Computed values

According to PET-OMat-S (machine-learned potential), Zr3Ge3N8 (R3) has a formation energy of -0.7 eV per atom.
According to DFT-PBE, V3CrPt2Ni10 (Pmm2) has a formation energy of -0.2 eV per atom.
According to DFT-PBEsol, PbGe11 (P3m1) has a formation energy of 0.1 eV per atom.
According to DFT-PBEsol, Li3TaNb2O9 (Cmmm) has a formation energy of -2.6 eV per atom.
At the DFT-PBE level, PbHg6Se7 (R3m) shows a formation energy of -0.2 eV per atom.
According to rev-vdW-DF2, GeGa2Sb2Te7 (P-3m1) has a formation energy of -0.1 eV per atom.
At the DFT (LDA) level, Zr2MnCoSe2 (R3m) (remark: doubtful: it includes the strain energy of another functional's geometry) shows a formation energy of -0.6 eV per atom.
At the PBE+D3(BJ) level, InGa5Al2N8 (Cm) (remark: doubtful: it includes the strain energy of another functional's geometry) shows a formation energy of -0.6 eV per atom.
At the optB88-vdW level, ilmenite AgBiO3 shows a formation energy of -0.7 eV per atom.
According to DFT (r2SCAN), TaVN2 (P3m1) has a formation energy of -1.1 eV per atom.
According to DFT (LDA), TaHfWC3 (Imm2) (remark: doubtful: it includes the strain energy of another functional's geometry) has a formation energy of -0.6 eV per atom.
At the DFT (r2SCAN) level, CdMnTe2 (Pmn21) (remark: not the ground state; doubtful: it includes the strain energy of another functional's geometry) shows a formation energy of -0.6 eV per atom.
At the PBE+U level, GdCu3Ga7 (R-3c) shows a formation energy of -0.3 eV per atom.
According to SevenNet-l3i5 (machine-learned potential), ordered Sn0.25Ge0.75O (Pm) (remark: doubtful: it includes the strain energy of another functional's geometry) has a formation energy of -1.1 eV per atom.
At the PET-OMat-S (machine-learned potential) level, La2Al3Sn (Pmm2) shows a formation energy of -0.6 eV per atom.
At the DFT-PBEsol level, ordered Zn0.5Cd0.5Al2Se4 (C2) shows a formation energy of -0.8 eV per atom.
According to PET-OMat-S (machine-learned potential), MoReS4 (P-6m2) (remark: doubtful: it includes the strain energy of another functional's geometry) has a formation energy of -0.6 eV per atom.
At the DFT-PBEsol level, AgCd2GaS4 (Pmn2_1) shows a formation energy of -0.6 eV per atom.
According to DFT-PBEsol, ordered Sc0.5In0.5N (P-3m1) has a formation energy of -1.0 eV per atom.
According to DFT-PBE, LiBe2CdGe (P4/nmm) has a formation energy of 0.3 eV per atom.
At the DFT-PBEsol level, B2NP (P3m1) shows a formation energy of -0.4 eV per atom.
At the SevenNet-0+D3(BJ) (machine-learned potential) level, Mo2Se3Te (P-3m1) shows a formation energy of -0.6 eV per atom.
At the SevenNet-l3i5 (machine-learned potential) level, LuLaTa2O8 (P2) shows a formation energy of -3.3 eV per atom.
At the PBE+D3(BJ) level, VSSe (P3m1) shows a formation energy of -0.8 eV per atom.